Simulation summary

Co diffusion along the Σ11 (332)[1-10] symmetric tilt grain boundary in fcc Cu by RPBE (remark: the same calculation in r2SCAN missed its lab check) => E(substitutional Co) − E(most stable Co state there) 0.00 eV, E(Co_Cu + V_Cu pair) − E(most stable Co state there) 0.52 eV, ΔE_int for Co (interstitial or interstitialcy, relative to the most stable Co state there) 0.76 eV